First-principles data

According to DFT (LDA), GaN, layered hexagonal, buckling suppressed by constraint, Sc dopant on 58.3% of cation sites (fully relaxed, single Sc₂₈Ga₂₀N₄₈ SQS) (remark: not checked against measurements) has a ΔE vs. wurtzite (B4) of 17.4 meV per formula unit.
According to r2SCAN+rVV10, Ca-Ta co-doped h-BN-like GaN (25% Ca, 12.5% Ta of cation sites), constrained to be planar (fully relaxed, single Ga₃₀Ca₁₂Ta₆N₄₈ SQS) (remark: not checked against measurements) has a ΔE vs. wurtzite (B4) of 215.5 meV per formula unit.
According to DFT (LDA), Zn/Zr co-doped zinc-blende GaN (16.7% Zn and 16.7% Zr, as fractions of cation sites) (fully relaxed, single Ga₃₂Zn₈Zr₈N₄₈ SQS) (remark: not checked against measurements; sensitive to the k-mesh or electronic state) has a ΔE vs. wurtzite (B4) of 10.8 meV per formula unit.
According to DFT (LDA), NaCl-type GaN with 25% Zn and 25% Zr substitution on the cation sublattice (fully relaxed, single Ga₂₄Zn₁₂Zr₁₂N₄₈ SQS) (remark: the same calculation in r2SCAN+rVV10 missed its lab check) has a ΔE vs. wurtzite (B4) of 352.9 meV per formula unit.
According to r2SCAN+rVV10, rs-ZnO with 50 cation% Mg (fully relaxed, single Zn₂₄Mg₂₄O₄₈ SQS) (remark: this method missed its lab check) has a ΔE vs. wurtzite (B4) of -59.8 meV per formula unit.
According to DFT-r2SCAN, NaCl-type GaN with 8.33% Ca and 8.33% Ge substitution on the cation sublattice (fully relaxed, single Ga₄₀Ca₄Ge₄N₄₈ SQS) (remark: the same calculation in r2SCAN+rVV10 missed its lab check) has a ΔE vs. wurtzite (B4) of 756.7 meV per formula unit.
At the DFT (LDA) level, layered hexagonal GaN (layers constrained to be planar) with 25% of the cations replaced by Sc atoms that fill adjacent basal planes one after another (supercell of Ga₃₆Sc₁₂N₄₈, σij = 0 for all components) (remark: not checked against measurements) shows a ΔE vs. wurtzite (B4) of 299.2 meV per formula unit.
According to DFT-r2SCAN, zinc blende Al0.75Sc0.25N with Hf on 12.5% of the cation sites and compensating vacancies on 4.17% of the cation sites (stress-free, one quasi-random Al28Sc12Hf6N48 cell) (remark: not checked against measurements) has a ΔE vs. wurtzite (B4) of 154.4 meV per formula unit.
At the DFT-PBEsol level, AlN, layered hexagonal, buckling suppressed by constraint, Lu dopant on 8.33% of cation sites (fully relaxed, single Al₄₄Lu₄N₄₈ SQS) (remark: not checked against measurements) shows a ΔE vs. wurtzite (B4) of 164.6 meV per formula unit.
At the DFT (LDA) level, layered hexagonal (held flat) GaN with Mg on 12.5% of the cation sites and Si on 12.5% of the cation sites (stress-free, one quasi-random Ga36Mg6Si6N48 cell) (remark: not checked against measurements) shows a ΔE vs. wurtzite (B4) of 408.3 meV per formula unit.
According to HSE06 on r2SCAN+rVV10 geometries, rock salt GaN with Sc on 41.7% of the cation sites (stress-free, one quasi-random Ga28Sc20N48 cell) (remark: the same calculation in r2SCAN+rVV10 missed its lab check) has a ΔE vs. wurtzite (B4) of 318.8 meV per formula unit.
According to r2SCAN+rVV10, AlN, layered hexagonal, buckling suppressed by constraint, Cr dopant on 41.7% of cation sites (fully relaxed, single Al₂₈Cr₂₀N₄₈ SQS) (remark: not checked against measurements; an electronic state is unsure; a structure has almost no gap, so the k-mesh may be too coarse; sensitive to the k-mesh or electronic state) has a ΔE vs. wurtzite (B4) of -4.2 meV per formula unit.
According to DFT-r2SCAN, sphalerite-type AlN with Sb occupying 16.7% of the cation sublattice (fully relaxed, single Al₄₀Sb₈N₄₈ SQS) (remark: not checked against measurements) has a ΔE vs. wurtzite (B4) of 11.4 meV per formula unit.
According to r2SCAN+rVV10, layered hexagonal (held flat) Al0.67Sc0.33N with compensating vacancies on 4.17% of the cation sites and compensating vacancies on 4.17% of the N sites (stress-free, one quasi-random Al30Sc16N46 cell) (remark: not checked against measurements) has a ΔE vs. wurtzite (B4) of 48.3 meV per formula unit.
According to r2SCAN+rVV10, rs-AlN with 41.7 cation% In (fully relaxed, single Al₂₈In₂₀N₄₈ SQS) (remark: this method missed its lab check) has a ΔE vs. wurtzite (B4) of 537.2 meV per formula unit.
According to r2SCAN+rVV10, layered hexagonal (held flat) GaN with In on 41.7% of the cation sites (stress-free, one quasi-random Ga28In20N48 cell) (remark: not checked against measurements) has a ΔE vs. wurtzite (B4) of 397.8 meV per formula unit.